Simulation summary

Crystal & Case & Theory & Remark & Result \\
\hline
MoCl$_{5}$ on amorphous SiO$_{2}$ (4.1 F per nm²) & coverage 0.69 per nm², intact & ωB97M-V//r2SCAN+rVV10 & not checked against measurements; one small patch, and a learned potential made the glass; the surface is metastable, as it has a lower form & E$_{ad}$ (negative values indicate attraction to the surface) -0.79 eV \\
Ta(NtBu)(NEt2)3 adsorbed on Si(100)-(2×1), with one OH and one H on each dimer, and every OH on the same side of the row & coverage 0.42 per nm², intact & rev-vdW-DF2//r2SCAN+rVV10 & not checked against measurements; at best metastable, as a reacted form is lower in r2SCAN+rVV10 & E$_{ad}$ (negative values indicate attraction to the surface) -0.99 eV \\
MeOH adsorbed on hydroxylated monoclinic HfO2(001), with 7.6 bridging OH per nm² & coverage 0.95 per nm², intact & HSE06-D3//r2SCAN+rVV10 & not checked against measurements & E$_{ad}$ (negative values indicate attraction to the surface) -1.04 eV \\
AlCpI2 adsorbed on Al/Rh-terminated RhAl(110) & - & r2SCAN+rVV10//rev-vdW-DF2 & the same calculation in rev-vdW-DF2 missed its lab check; some starts fell apart, so it may be short-lived & adsorption energy, with more negative values meaning stronger binding -3.50 eV; reaction energy to form it from solid aluminum and gaseous CH$_{4}$, HI and H$_{2}$ 0.94 eV \\
TiCl4 adsorbed on amorphous Al2O3 with 7.2 F per nm² & coverage 0.90 per nm², intact & r2SCAN+rVV10 & not checked against measurements; partly dissociated, with a bond stretched by over 18%; one small patch, and a learned potential made the glass; the surface is metastable, as it has a lower form; a bond of the surface opens & E$_{ad}$ (negative values indicate attraction to the surface) -1.62 eV \\
single chlorine atom adsorbed on the clean β-Si$_{3}$N$_{4}$(0001) surface & coverage 0.67 per nm² & r2SCAN+rVV10 & not checked against measurements; the surface is metastable, as it has a lower form & E$_{ad}$ (negative values indicate attraction to the surface) -3.31 eV; binding energy relative to ½ Cl$_{2}$ (negative = more stable than ½ Cl$_{2}$) -2.00 eV \\
TiCl$_{4}$ on p(2×2)-O/Pt(111), 0.25 ML O in fcc hollows & coverage 0.94 per nm², intact & r2SCAN+rVV10 & not checked against measurements; the program warned about an electronic state; a bond of the surface opens & E$_{ad}$ (negative values indicate attraction to the surface) -2.19 eV \\
CH$_{3}$OH* on Mo(110) with C5H5 preadsorbed at 2.3 nm⁻² & 1.75 nm² cell & RPBE//rev-vdW-DF2 & the same calculation in rev-vdW-DF2 missed its lab check on clean surfaces & adsorption energy, with more negative values meaning stronger binding 0.12 eV \\
CH2CO adsorbed on Ru(0001) & - & r2SCAN+rVV10//rev-vdW-DF2 & the same calculation in rev-vdW-DF2 missed its lab check & adsorption energy, with more negative values meaning stronger binding -2.35 eV; formation energy E$_{f}$ with respect to gaseous CH$_{4}$, H$_{2}$O and H$_{2}$ 1.94 eV \\
SiH$_{2}$ on the bare TiN(100) surface & coverage 0.86 per nm², intact & r2SCAN+rVV10 & this method missed its lab check & E$_{ad}$ (negative values indicate attraction to the surface) -3.09 eV \\
SiF$_{3}$N(CH$_{3}$)$_{2}$* on Ni/Si-terminated NiSi(111) & - & optB88-vdW//rev-vdW-DF2 & the same calculation in rev-vdW-DF2 missed its lab check & adsorption energy, with more negative values meaning stronger binding -0.72 eV; formation energy referenced to gas-phase CH$_{4}$, NH$_{3}$, SiH$_{4}$, HF and H$_{2}$ -3.50 eV \\
adsorbed NiI$_{2}$ on Si-terminated NiSi$_{2}$(111) & - & RPBE//rev-vdW-DF2 & the same calculation in rev-vdW-DF2 missed its lab check & adsorption energy, with more negative values meaning stronger binding -2.40 eV; E$_{form}$ (ref. Ni(s), HI(g), H$_{2}$(g)) -2.00 eV \\